DFT results

According to PBEsol on HSE06 geometries, the mean line of the regular Ga atoms inside the In0.5Ga0.5As in a stack of pseudomorphic In0.5Ga0.5As/InP(001) (remark: one small model of the interface; the alloy is an ordered stand-in) has a SD of the initial-state Ga 2p CLS over atomic sites of 0.01 eV.
At the PBEsol on HSE06 geometries level, the mean line of the regular Ga atoms inside the GaN in a stack of SiO2 on (1-100) GaN (remark: one small model of the interface) shows a SD of the initial-state Ga 2p CLS over atomic sites of 0.05 eV.